substitutional P at a Si dangling-bond site back-bonded to three N atoms near the SiO₂/Si₃N₄ interface, within non-crystalline Si₃N₄, 6.8 Å from interface no. 1; TASK (remark: one site in one model; shallow levels aren't counted); stable charge with the Fermi level at the VBM of amorphous Si3N4 2 e; stable charge with the Fermi level at the CBM of amorphous Si3N4 -2 e